Simulation summary

near-interface V_Ge in a SiO2/Si0.75Ge0.25(110) stack (Si0.75Ge0.25 strained to the Si lattice), 8.7 Å into Si0.75Ge0.25 from interface no. 1, site having 2 Ge and 2 Si atoms as bonding partners by r2SCAN (remark: one site in one model; one charge is only metastable; the same calculation in HSE06 missed its lab check) -> +2/+1 trap level above the Si0.75Ge0.25 valence band edge -0.46 eV, +1/0 trap level above the Si0.75Ge0.25 valence band edge -0.26 eV, -1/-2 trap level above the Si0.75Ge0.25 valence band edge 0.64 eV, -2/-3 trap level above the Si0.75Ge0.25 valence band edge 0.93 eV
V_O near the interface of HfO2/SiO2 on Si0.75Ge0.25(001) pseudomorphically strained to Si, interface 1 (upper Si0.75Ge0.25(001) against SiO2) + 1.3 Å into a-SiO2, site with 2 bonded Si by TASK (remark: one site in one model; one charge is only metastable; not converged with the cell's size; the same calculation in HSE06 missed its lab check) -> +2/+1 trap level above the Si0.75Ge0.25 valence band edge -0.23 eV, +2/0 trap level above the Si0.75Ge0.25 valence band edge -0.88 eV, +1/0 trap level above the Si0.75Ge0.25 valence band edge -1.54 eV